Computed values

Compound, Symmetry, Case, Theory, Result
Li4MnCo3O8, #166, -3% (0001) biaxial strain, hybrid DFT (HSE06), largest local magnetic moment (spin contribution) 1.902 Bohr magnetons
Y2CoAlO6, #25, using the Bi2CoAlO6 cell parameters, rev-vdW-DF2, largest local magnetic moment (spin contribution) 2.832 Bohr magnetons
Ba2MnVO6, #25, -1.5% (001) biaxial strain, CHGNet 0.3.0 (machine-learned potential), volume per atom 13.4 Å^3/atom
GaSBr, -, isolated sheet, DFT (LDA), mean distance to the closest neighbouring atom 2.426 Å; separation of the outermost nuclei along the surface normal 5.510 Å; a 3.487 Å; unit-cell parameter b 4.943 Å; mean distance between the gallium site and the 6 closest atoms 2.461 Å
ZrSnS2Se2, -, "isolated sheet, uniaxial Δa/a0 = +2%, with a the shortest lattice vector", PET-OMat-S (machine-learned potential), "E_strain 2.804 meV atom⁻¹; σ2D (uniaxial, tensile positive) 1.067 N/m"
GaAlO3, R-3, -, PET-MAD-S 1.6 (machine-learned potential), volume per atom 9.1 Å^3/atom
ordered Mg0.5Zn0.5O, #160, +0.8% (0001) biaxial strain, DFT-PBE, ε(0) 8.0
YScGa2N4, #8, -, SevenNet-0 (machine-learned potential), formation enthalpy -0.93 eV/atom
ordered Cd0.5Hg0.5Se0.5Te0.5, #156, sheared by +2.25% between the [0001] and [11-20] axes, PET-OMat-S (machine-learned potential), E_strain 0.589 meV atom⁻¹; shear component of the stress tensor 0.252 GPa
Li2VNbO6, #225, -, revTPSS, formation enthalpy -2.13 eV/atom
Li2IrOsO6, #146, -, DFT-PBEsol, density ρ 8.425 g/cm^3; mean distance to the closest neighbouring atom 1.912 Å; a 5.046 Å; c-axis length 13.20 Å; mean distance between the osmium site and the 6 closest atoms 1.923 Å
GeSi5N8, Pm, +1.5% biaxial strain in the (001) plane, DFT-PBE, a 7.838 Å; unit-cell parameter b 3.001 Å; c-axis length 7.712 Å; density ρ 3.451 g/cm^3; mean distance to the closest neighbouring atom 1.757 Å; d_min(N–first shell) 1.727 Å